Zn3Al2 [R-3m]; r2SCAN; 3d-projected local density of states at the Fermi level per eV per zinc atom: 0.009; 3p-projected local density of states at the Fermi level per eV per aluminum atom: 0.25
Sc3SeS3 [I4132]; r2SCAN (remark: metallic, and in good metals electrons carry most of the heat); B/G ratio: 1.57; speed of sound (longitudinal): 6.08 km/s; transverse wave speed c<sub>T</sub>: 3.57 km/s; mean sound speed: 3.96 km/s; Θ<sub>D</sub>: 426 K; theoretical minimum κ<sub>L</sub>: 0.96 W/m-K
F6 Ir1 Sc1 [#148]; r²SCAN shifted to the HSE06 gap + spin-orbit coupling; refractive index in the long-wavelength limit: 1.63; high-frequency dielectric constant ε<sub>∞</sub>: 2.64; real part of the complex refractive index at 589 nm: 1.65; Δn(λ → ∞): 0.022; birefringence value (Δn) at λ = 589 nm: 0.025; Abbe number: 45
Al3 Pd1 Sr2 [#166]; r2SCAN; intensity reflection coefficient at 450 nm: 54 %; intensity reflection coefficient at 550 nm: 64 %; intensity reflection coefficient at 633 nm: 66 %; intensity reflection coefficient at 650 nm: 67 %
Al2 Au1 Ba1 Sn1 [#107]; r2SCAN; intensity reflection coefficient at 450 nm: 55 %; intensity reflection coefficient at 550 nm: 56 %; intensity reflection coefficient at 633 nm: 56 %; intensity reflection coefficient at 650 nm: 54 %
C1 Fe1 O3 [#15]; r²SCAN+U shifted to the HSE06 gap; RI (λ = 589 nm, ⊥ ab plane): 1.67; b-axis refractive index at 589 nm: 1.90; refractive index for 589 nm light polarised parallel to the a-axis: 1.91; vs experiment: C1 Fe1 O3 (R-3c): refractive index 1.875 (at 589 nm, in the basal plane)
CuPd4Se8 [R-3m]; r2SCAN; number of 3d electrons per copper atom in filled states: 9.6; centroid of the occupied Cu 3d PDOS (E<sub>F</sub> = 0): -2.56 eV; number of 4d electrons per palladium atom in filled states: 8.7; centroid of the occupied Pd 4d PDOS (E<sub>F</sub> = 0): -4.00 eV; number of 4p electrons per selenium atom in filled states: 4.4; centroid of the occupied Se 4p PDOS (E<sub>F</sub> = 0): -3.42 eV
Fe3 Pd5 [#123]; r2SCAN; single-crystal elastic constant C11: 289 GPa; single-crystal elastic constant C12: 98.3 GPa; single-crystal elastic constant C13: 145 GPa; single-crystal elastic constant C33: 248 GPa; single-crystal elastic constant C44: 85.9 GPa; single-crystal elastic constant C66: 34.3 GPa
B2 F10 H1 Nd1 [#11]; HSE06 (remark: 4f levels left out); calculated band gap: 10.07 eV
F3 Ge1 K1 [#11]; r²SCAN+rVV10 shifted to the HSE06 gap; refractive index in the long-wavelength limit: 1.59; high-frequency dielectric constant ε<sub>∞</sub>: 2.51; real part of the complex refractive index at 589 nm: 1.62; Δn(λ → ∞): 0.126; birefringence value (Δn) at λ = 589 nm: 0.159; Abbe number: 26
Al8 Ca1 La3 [#160]; r2SCAN (remark: metallic, and in good metals electrons carry most of the heat); B/G ratio: 1.45; speed of sound (longitudinal): 5.54 km/s; transverse wave speed c<sub>T</sub>: 3.32 km/s; mean sound speed: 3.67 km/s; Θ<sub>D</sub>: 390 K; theoretical minimum κ<sub>L</sub>: 0.86 W/m-K
Sb1 Tb1 Zr1 [#139]; r²SCAN+rVV10; maximum ρλ over the transport axes: 24.7 ×10⁻¹⁶ Ω m²
Cr1 F2 [#14]; r²SCAN+U; number of 3d electrons per chromium atom in filled states: 4.3; VBM-referenced center of mass of the occupied Cr 3d partial DOS: -1.65 eV; number of 2p electrons per fluorine atom in filled states: 5.7; VBM-referenced center of mass of the occupied F 2p partial DOS: -6.25 eV
Cu1 Pd5 Sc6 [#71]; r2SCAN; E<sub>f</sub>: -0.80 eV per atom
Li2 O5 Si2 [#60]; r²SCAN + spin-orbit coupling; valence-band spin splitting: 0.00 meV; valence-band spin-splitting coefficient α: 0.00 eV Å; spin splitting Δ<sub>CB</sub>: 0.00 meV; spin-splitting parameter α of the conduction band: 0.00 eV Å
CuGaW2O8 [C2/c]; HSE06; calculated band gap: 1.76 eV
Al1 P1 S4 [#14]; r²SCAN+rVV10; valence-band hole effective mass at an angle of 4° to c: 0.74 m_0; hole effective mass along the b axis: 2.1 m_0; hole effective mass at 4° from the normal to the bc plane: 24 m_0
Ca1 O8 Re2 [#164]; r²SCAN+rVV10; ΔE<sub>hull</sub>: 0.0 meV atom⁻¹; cohesive energy: 5.89 eV per atom; D<sub>calc</sub>: 5.29 g cm⁻³; formation energy with SOC: -2.149 eV per atom; vs experiment: Ca1 O8 Re2 (phase not stated): density 4.94 g/cm³
Ga5 Y2 [#12]; r2SCAN; real part of the relative permittivity at 633 nm: 5.9; imaginary part of the relative permittivity at 633 nm: 22
As1 La5 Se4 [#139]; r²SCAN+rVV10; g(E<sub>F</sub>): 0.53 per eV per atom
Ga1 Ni1 Pd1 Sc1 [#216]; r2SCAN; shortest Ni–Ga bond length: 2.68 Å; shortest Sc–Ni bond length: 2.68 Å; shortest Sc–Pd bond length: 2.68 Å
Ag1 Ni4 Se8 [#216]; r2SCAN; lightness in the CIE L*a*b* color space: 74; colour parameter a*: 2; CIE b*: 5; metric chroma C*<sub>ab</sub>: 5
Mg3MnO4 [Cmmm]; r²SCAN+U shifted to the HSE06 gap; refractive index in the long-wavelength limit: 1.79; high-frequency dielectric constant ε<sub>∞</sub>: 3.21; real part of the complex refractive index at 589 nm: 1.82; Δn(λ → ∞): 0.004; birefringence value (Δn) at λ = 589 nm: 0.005; Abbe number: 47
Ag1 Se4 Sn1 Te1 [#74]; r²SCAN+rVV10; real part of the relative permittivity at 633 nm: 15; imaginary part of the relative permittivity at 633 nm: 13